{"compound": "RhInSr2O5", "space_group": "Cmc21", "method": "r2SCAN", "B/G": 2.39, "speed of longitudinal sound waves [km/s]": 4.89, "transverse acoustic velocity [km/s]": 2.54, "average acoustic velocity [km/s]": 2.84, "Debye temperature θ_D [K]": 351, "minimum lattice thermal conductivity [W/mK]": 0.96}
{"compound": "Tl3La3US8", "space_group": "R-3m", "method": "r2SCAN+rVV10", "unsigned on-site spin magnetic moment (U, w/ SOC) [Bohr magnetons]": 1.76}
{"compound": "CuPt3Sc4", "space_group": "Pm", "method": "r2SCAN", "atomic volume [Å^3/atom]": 18.4}
{"compound": "Sn3InCa4", "space_group": "Pmm2", "method": "r2SCAN", "density of states at the Fermi energy including spin-orbit interaction [per eV per atom]": 0.23}